DFT results

Task: estimate the r²SCAN result for Au4MgY (C2/m, No. 12).
Answer: DOS(E_F) 0.37 per eV per atom

Q: What does r²SCAN give for Ru2Cr3V4 (P-3m1, No. 164)?
A: The DOS(E_F) is 0.34 per eV per atom.

Task: estimate the r²SCAN result for InZnCe (P63/mmc, No. 194).
Answer: DOS(E_F) 0.38 per eV per atom

Q: What does r²SCAN give for Ga3Pt4PdY2 (P-4m2, No. 115)?
A: The DOS(E_F) is 0.37 per eV per atom.

Q: What does r²SCAN give for Al3Ga4ZnBa2 (P-4m2, No. 115)?
A: The DOS(E_F) is 0.33 per eV per atom.

Task: estimate the r²SCAN result for Au2Pd6Ni (C2/m, No. 12).
Answer: DOS(E_F) 0.70 per eV per atom

Task: estimate the r²SCAN result for Al3ZnV12 (Pmmm, No. 47).
Answer: DOS(E_F) 1.02 per eV per atom

Task: estimate the r²SCAN result for Zn3IrCa2Ge4 (P-4m2, No. 115).
Answer: DOS(E_F) 0.37 per eV per atom